Computed values

## In-Ga-Zn oxide (amorphous, 3:1:1 metal atomic ratio), O atom (bonded to 2 In and 1 Ga; 3.92 Å from the defect) at interstitial H (charge +1; as a hydroxyl; nearest metals In at 2.6 Å, In at 2.6 Å, In at 3.0 Å, Ga at 3.2 Å and In at 3.8 Å)
r²SCAN results
remark: such values missed their lab check; a learned potential made the glass
nuclear quadrupole coupling constant C_Q of ¹⁷O: 4.28 MHz
asymmetry parameter of the nuclear quadrupole interaction: 0.13

## Mo(C$_6$H$_6$)(NH$_3$)/β-Mo$_2$N(001) (mixed Mo/N termination)
r2SCAN+rVV10//rev-vdW-DF2 results
remark: the same calculation in rev-vdW-DF2 missed its lab check; close to its periodic image, so may depend on the cell's size; some starts fell apart, so it may be short-lived
reaction energy to form it from solid molybdenum and gaseous CH$_4$, NH$_3$ and H$_2$: 5.44 eV

## anatase TiO2 with 1 Si for Ti in 16 formula units, stress-free, space group P-4m2, the ideal anatase cell's axes a ≤ b
r2SCAN+rVV10 results
remark: not checked against measurements
cell parameter a: 3.754 angstrom
lattice constant b: 3.754 angstrom
lattice parameter c: 9.486 angstrom
volume per f.u.: 33.43 Å3

## OSG (SiCOH) with two methyl groups per three Si atoms (modeled as Si$_{27}$C$_{18}$O$_{45}$H$_{54}$), one H2O molecule, static geometry at the minimum-energy site of one simulation cell, centre 2.92 Å from the closest atom of the guest-free glass, closest contact H···O = 2.07 Å
r2SCAN+rVV10 results
remark: the glass is a bond-switching model
molecular Bader charge: -0.02 e
largest bond distance within the molecule: 0.970 angstrom
maximum host-atom displacement: 1.16 angstrom
E$_{strain}$ (glass): 0.09 eV

## Au (Fm-3m, #225), O$_{\mathrm{i}}$ diffusion
r2SCAN+rVV10 + harmonic transition-state theory on rescaled r2SCAN geometries and vibrations results
remark: the same calculation in r2SCAN missed its lab check on diffusivities; most of the impurity would be trapped at vacancies, so a measured diffusivity would be lower
log₁₀[D(100 °C)/(m² s⁻¹)]: -13.5
log₁₀[D(400 °C)/(m² s⁻¹)]: -10.3
log₁₀[D(800 °C)/(m² s⁻¹)]: -8.8
diffusion E$_a$ (local Arrhenius slope, 400 °C): 0.54 eV
log₁₀[D₀/(m² s⁻¹)] at 400 °C: -6.3

## clean p(2×2)-reconstructed Si$_{0.5}$Ge$_{0.5}$(100) surface with asymmetric dimers, reaction SiH4 → SiH3* + H*, A = 1.22 nm² per cell
r2SCAN+rVV10 results
remark: not checked against measurements; one random arrangement of the alloy
adsorbed-product state energy with respect to the isolated reactants: -1.89 eV

## gas-phase reaction GaCl2(dmp) → GaCl2 + dmp, dmp: 3-dimethylaminopropyl
a collision-limit estimate on PBE0-D3(BJ) results
remark: not checked against measurements
maximum possible log10 k∞ at 200 °C, k∞ in s⁻¹: -22.1
maximum possible log10 k∞ at 300 °C, k∞ in s⁻¹: -14.5
maximum possible log10 k∞ at 400 °C, k∞ in s⁻¹: -9.3

## AlBr$_3$/Al$_3$Sc(111) with mixed Al/Sc termination
detailed balance with unit sticking on RPBE//rev-vdW-DF2 results
remark: the same calculation in rev-vdW-DF2 missed its lab check on binding energies
desorption rate constant at 200 °C, log10(k/s⁻¹): 5.9
desorption rate constant at 300 °C, log10(k/s⁻¹): 7.6
desorption rate constant at 400 °C, log10(k/s⁻¹): 8.8

## amorphous SiO$_2$ (OH/Si = 1/6, modeled as Si$_{36}$O$_{75}$H$_6$), one Kr atom, most stable location in one simulation box, center-to-nearest-atom distance in undisturbed glass: 3.48 Å, shortest contact: Kr···O 3.50 Å
r2SCAN+rVV10 results
remark: not checked against measurements; the glass is a bond-switching model
incorporation energy relative to the isolated gas species (negative if bound): -0.36 eV
change in zero-point energy on dissolution: 0.01 eV

## one N atom replacing one O atom in amorphous In-Ga-Zn oxide (In:Ga:Zn atomic ratio 3:1:2), O site, original bond lengths Zn–O 1.93 Å, In–O 2.17 Å, Zn–O 2.22 Å, In–O 2.26 Å, E$_F$ at the CBM, referenced to ½N$_2$ and ½O$_2$
HSE06 results
remark: a learned potential made the glass; not checked against measurements, and a related check on crystals missed; a single hole may be bound too weakly; one site in one model
E$_{form}$, charge state 0: 4.79 eV

## HfCl⁺ + F + 2e⁻ channel in electron ionization of gaseous HfFCl
r2SCAN-D4//ωB97X-D3(BJ) results
remark: not checked against measurements
thermochemical threshold at 0 K: 13.81 eV

## gaseous Co(NH2)⁺, quartet, cation of: amidocobalt
r2SCAN-D4//ωB97X-D3(BJ) results
remark: the doublet is spin-contaminated, so the true gap may differ much
relative electronic energy of the doublet state (quartet = 0): 0.48 eV

## Os_Mo in free-standing monolayer 2H-MoS$_2$
HSE06 results
remark: such sites, shapes and spins missed their lab check
N_↑ − N_↓ (q = +2): 0.0 Bohr magnetons
nearest-neighbor distance of the Os atom (to S) in the +2 charge state: 2.36 angstrom
Os Bader charge, charge state +2: 0.60 e
N_↑ − N_↓ (q = +1): 1 Bohr magnetons
nearest-neighbor distance of the Os atom (to S) in the +1 charge state: 2.33 angstrom
Os Bader charge, charge state +1: 0.64 e

## rearranged form of hydroxylated hexagonal La2O3(0001), with OH, after replacing 0.8 OH per nm² by Br, reaction OH(surface) + HBr(g) → Br(surface) + H2O(g), 1.20 nm² cell
r2SCAN+rVV10 results
remark: not checked against measurements
mean energy of reaction for building up this coverage from zero: -1.68 eV

## amorphous HfO$_2$ with 6.7 OH/nm², reaction O-H* + Ru(tmm)(CO)3 → O-Ru(CO)3(tmm·H)* (Ru(tmm)(CO)3 = tricarbonyl(trimethylenemethane)ruthenium) at a full inhibitor layer of ethanol (bound by EtOH + OH* → C2H5O* + H2O; 5.9 per nm²), less one molecule per cell,, A = 1.19 nm² per cell
r2SCAN+rVV10 results
remark: not checked against measurements; from a constrained structure, not a true saddle; one patch of a glass that a learned potential made
apparent activation energy relative to the separated reactants: 1.66 eV
ΔE‡ (from the adsorbed state): 2.33 eV
inhibitor-induced shift in transition-state energy (inhibited minus uninhibited surface, each at its best site): 1.37 eV

## clean GaN(000-1) with a 2×2 Ga-adatom reconstruction, reaction H2O(g) → OH* + H* (dissociative adsorption; OH goes to the Ga adatom and H to the N rest atom) at an adatom and the nearest rest atom (bare Ga and bare N), A = 1.05 nm² per surface cell
HSE06-D3(BJ)//r2SCAN+rVV10 results
remark: not checked against measurements
product energy referenced to the separated reactants: -3.24 eV

## rutile TiO$_2$ codoped with 1 Ba_Ti and 2 Ta_Ti per 8 f.u., most stable configuration found, cell and ions fully relaxed, Cm symmetry, ideal rutile axes (a ≤ b)
PBEsol results
remark: the same calculation in PBEsol on the r2SCAN+rVV10 structure missed its lab check; the rutile cell is probably only metastable; the rutile cell is partly reconstructed
high-frequency dielectric constant along a: 4.70
b-axis optical permittivity: 4.70
optical-frequency dielectric constant for E ∥ c: 5.43

## m-ZrO$_2$ (001) slab in vacuum (P21/c, 2 cation layers), H$_2$O adsorbed on both faces, 2 per 27 Å² on each
LDA on r2SCAN+rVV10 geometries results
remark: not checked against measurements
energy with respect to the bulk monoclinic (P21/c) phase and isolated H$_2$O at 0 K: -323.1 meV per cation

## wurtzite AlN with Mg on 2.08% of the cation sites and O on 2.08% of the anion sites, zero stress, single Al$_{47}$MgN$_{47}$O SQS, monodomain state
PBEsol results
remark: not checked against measurements
stiffness coefficient C11: 371 GPa
stiffness coefficient C12: 135 GPa
stiffness coefficient C13: 107 GPa
stiffness coefficient C33: 344 GPa
stiffness coefficient C44: 109 GPa

## beta1-ZnNi
r²SCAN results
remark: not checked against measurements
electron-phonon coupling strength λ: 0.126
a-axis transport EPC constant: 0.137
transport EPC constant λ$_{tr}$ (c axis): 0.157
logarithmic mean phonon energy, ω$_{log}$: 16.5 meV

## dried amorphous SiO2, with strained, exposed Si and 1.4 free OH per nm², C atom (in C2H5O; bonded to 3 H and C) of reacted Si(OEt)4 (split into C6H15O3Si (on O) and C2H5O (on Si)), coverage 0.69 per nm²
HSE06 ΔSCF on r2SCAN+rVV10 geometries results
remark: not checked against measurements; one small patch, and a learned potential made the glass; the surface is metastable, as it has a lower form; other products may be lower
core-level C 1s binding-energy shift (relative to C bonded to 3 H and C in gaseous Si(OEt)4): 0.20 eV

## bare TiN(100) slab, reaction Mo(PhEt)2 → C16H19Mo* + H* (by C-H scission, on the surface's metal atoms; Mo(PhEt)2 = bis(ethylbenzene)molybdenum) at a full inhibitor layer of butylphosphonic acid (bound by BuPO3H2 → PC4H10O3* + ½ H2; 5.6 per nm²), 1.78 nm² supercell, gas pressure 10 Pa
transition-state theory on rev-vdW-DF2//r2SCAN+rVV10 results
remark: not checked against measurements; a surface atom is drawn up, over an unknown barrier; from a constrained structure, not a true saddle; its electronic state is in doubt; with estimated vibrations
Arrhenius activation energy for reaction from the adsorbed state (250 °C): 8.61 eV
base-10 logarithm of the unimolecular rate constant from the adsorbed state in s⁻¹ at 250 °C: -70.1
log10 of the reactive sticking coefficient at 250 °C: -85.1

## reaction Y(NH$_2$)(g) + e⁻ → Y⁺(g) + NH$_2$⁻(g) + e⁻
PBE0-D3(BJ)//ωB97X-D3(BJ) results
remark: not checked against measurements; a ground state's spin is unsure
thermochemical threshold at 0 K: 9.85 eV

## amorphous Al2O3 with 7.2 OH per nm², Mo(CO)6 adsorbed on a full inhibitor layer of methanesulfonic acid (bound by MeSO3H + OH* → CH3SO3* + H2O; 3.6 per nm²), less one molecule per cell,, 1.11 nm² cell
transition-state theory on HSE06-D3(BJ)//r2SCAN+rVV10 results
remark: not checked against measurements; one patch of a glass that a learned potential made; the slab has a lower form; with estimated vibrations
Arrhenius parameter E$_a$ of molecular desorption at 250 °C: 0.65 eV
log10 of the molecular desorption rate constant in s⁻¹ at 150 °C: 8.7
log10 of the molecular desorption rate constant in s⁻¹ at 250 °C: 10.2
log10 of the molecular desorption rate constant in s⁻¹ at 350 °C: 11.2

## reaction TaCl(OH)(g) + e⁻ → Ta(OH)⁺(g) + Cl⁻(g) + e⁻
r2SCAN-D4//ωB97X-D3(BJ) results
remark: not checked against measurements; a ground state's spin is unsure
thermochemical threshold at 0 K: 8.53 eV

## gas-phase electron-impact dissociative ionization BrNO + e⁻ → O⁺ + NBr + 2e⁻
PBE0-D3(BJ)//ωB97X-D3(BJ) results
remark: not checked against measurements
thermochemical threshold at 0 K: 19.22 eV

## 0.25 ML O(fcc)/Ir(111)-(2×2), C atom (bonded to H and 2 C, and to Ir of the surface) of intact adsorbed hexafluoroacetylacetone (enol), surface concentration Γ = 0.98 nm⁻²
RPBE ΔSCF on r2SCAN+rVV10 geometries results
remark: its lab check passed, but had no case like this; a bond of the surface opens
E$_B$(C 1s) (E$_F$ = 0, calibrated to one experimental line): 284.04 eV

## pseudomorphic Al0.25Ga0.75N on GaN(0001), Ga atom (bonded to 3 N at 1.93 to 1.94 Å; 2.0 Å from the defect's centre; 1.6 Å into the GaN from the interface at the N face (000-1) of GaN) at an N vacancy (charge +1; 0.9 Å into the GaN from the interface at the N face (000-1) of GaN) in a stack
HSE06 ΔSCF results
remark: atoms' shifts narrowly missed their lab check; one small model of the interface; the alloy is an ordered stand-in
Ga 2p chemical shift relative to the same atom in the absence of the defect: 0.56 eV

## isolated Co⁰–Ge⁰ atom pair, state: lowest found, energy reference: free atoms
scalar-relativistic MP2 results
remark: not checked against measurements; less sure, as one determinant describes the pair poorly
pair interaction energy at an interatomic distance of 1 Å: 95.53 eV
pair interaction energy at an interatomic distance of 1.8 Å: 0.239 eV
pair interaction energy at an interatomic distance of 2 Å: -1.123 eV

## amorphous Si$_3$N$_4$ with 4.3×10¹⁴ cm⁻² NH$_2$ and 4.3×10¹⁴ cm⁻² NH, reaction [C5H7O2]* + MoO2Cl2 → Cl* + [C5H7O2]MoO2Cl at a full inhibitor layer of acetylacetone (enol) (bound by Hacac + NH2* → C5H7O2* + NH3; 3.4 per nm²), less one molecule per cell,, A = 1.16 nm² per cell
HSE06-D3(BJ)//r2SCAN+rVV10 results
remark: not checked against measurements; its edge-sharing tetrahedra may be unusually reactive; one patch of a glass that a learned potential made; the slab has a lower form
apparent activation energy relative to the separated reactants: 1.78 eV
ΔE‡ (from the adsorbed state): 2.73 eV
adsorbed-product state energy with respect to the isolated reactants: -0.05 eV
ΔE$_{rxn}$ (separated reactants → separated products): 0.08 eV

## gas-phase dissociation Hf(NMe2)3(NEtMe)⁺ → Hf(NMe2)2(NEtMe)⁺ + NMe2
ωB97M-V//ωB97X-D3(BJ) results
remark: not checked against measurements
D(0 K): 2.46 eV

## reaction HF + GeH$_3$(GeH$_3$) → GeH$_3$F + GeH$_4$ in aqueous solution, un-ionized molecules at 1 M in pure water, without explicit solvation
ωB97M-V/SMD//B3LYP-D4 results
remark: checked against only a few measurements; the continuum hydrates HF too weakly
Gibbs free energy change for the reaction at 25 °C: -28.0 kJ mol⁻¹
electronic energy change of the reaction: -20.4 kJ mol⁻¹